DFT results

According to GGA-PBEsol, K2HfWO6 [Fm-3m] (remark: doubtful) has an electron band mass of 0.45 mₑ.
At the MS2 level, Cs3SO4Br [P-43m] shows an electron band mass of 0.50 mₑ.
According to HISS, magnesium germanium arsenide [Pna2_1] has an electron band mass of 0.37 mₑ.
At the r2SCAN meta-GGA level, CsMg2Hg2As3 [Pmmm] shows an electron band mass of 0.07 mₑ.
At the GGA-PBEsol level, Zn5S2SeTe2 [Cm] shows an electron band mass of 0.11 mₑ.
According to PBEsol+D3(BJ), MgHgS2 [Cm] has an electron band mass of 0.16 mₑ.
At the HSE06 hybrid DFT level, Ag2SnS2Te [Imm2] shows an electron band mass of 0.13 mₑ.
According to GGA-PBEsol, Cd3Zn2Te5 [I-4m2] has an electron band mass of 0.07 mₑ.
According to r2SCAN meta-GGA, Na3GaI4 [I4/mmm] has an electron band mass of 0.30 mₑ.
At the rSCAN level, Pb3CdSn2S6 [Amm2] (remark: doubtful: the gap is so narrow that the bands may be inverted) shows an electron band mass of 0.34 mₑ.
According to r2SCAN meta-GGA, Li4CuNCl2 [Immm] (remark: doubtful) has an electron band mass of 0.46 mₑ.
According to r2SCAN meta-GGA, La6N2O2Se3S [Cm] has an electron band mass of 0.95 mₑ.